FeCrB3 (space group Cmcm) by DFT (r2SCAN) → enthalpy of formation -0.31 eV/atom